Calculated properties

Within r²SCAN, Zr2Ta3Si4 [Pnma] is found to have a surface energy γ of the lowest-energy face in its most stable termination of 1.98 J/m² and a work function Φ for the most stable facet and termination of 4.69 eV.